DFT results

Crystal, Symmetry, Method, Remark, Result
Sr2InRh3O8, R3m, LDA, doubtful: it includes the strain energy of another functional's geometry, formation energy -1.76 eV per atom
hexagonal Rh3Ga, #194, LDA, -, volume 13.3 Å³ per atom
MnS2, R-3m, v2-sregTM, -, net magnetic moment 1.00 μB per atom
triclinic ScAsSSe3, #1, optB88-vdW, -, volume 26.0 Å³ per atom